DFT results

PBEsol predicts that ordered Mg0.75Cd0.25F2 (space group Cmmm) ((100) biaxial strain, ε_∥ = +3%, ε_⊥ = 0) has a lowest zone-centre optic mode frequency (negative when imaginary) of 92.32 cm⁻¹, a one-third of the trace of the high-frequency dielectric tensor of 2.155 and a directionally averaged long-wavelength refractive index of 1.468.